Simulation summary

| Crystal | Space group | Method | Formation enthalpy [eV/atom] |
|---|---|---|---|
| Ni6Hf7 | R-3m | DFT-HSE06 | -0.3 |